formula	space group	method	orientationally averaged effective hole mass (harmonic average) [m_0]
CsLi2TeBr	No. 107	r2SCAN	1.233